Simulation summary

a-InGaZnO4 at a low density of 5.24 g/cm³, In atom (bonded to 6 O at 2.07 to 2.65 Å), defect-free, quenched sample 6
functional: r²SCAN
remark: such values missed their lab check, which had only other elements; a learned potential made the glass
quadrupole coupling C_Q of ¹¹⁵In: 297 MHz
field-gradient asymmetry η: 0.62